cubic Ti7Co in Im-3m, cubic by PBEsol => density of electronic states g(E) within roughly 0.2 eV on either side of the Fermi level 1.854 states/eV per atom
Pd2Zn3 in P-3m1, +1% biaxial strain in the (0001) plane by HSE06 => density of electronic states g(E) within roughly 0.2 eV on either side of the Fermi level 0.268 states/eV per atom
hexagonal Mg4IrPtAl2 in P-6m2, hexagonal, at 2 GPa by WC => density of electronic states g(E) within roughly 0.2 eV on either side of the Fermi level 0.445 states/eV per atom
orthorhombic SrCuO2, [001] axis strained by -3.6%, remaining dimensions unchanged by rMS-RPBEl => density of electronic states g(E) within roughly 0.2 eV on either side of the Fermi level 0.168 states/eV per atom